| crystal | space group | method | result |
|---|---|---|---|
| C₂₀H₂₅NO₄ | P1 | DFT-HSE06 | calculated least direct gap 3.88 eV; calculated band gap with spin-orbit coupling 3.82 eV |
| Br₈Ce₂In | C2/m | r2SCAN+U | net moment 0.00 μB/atom |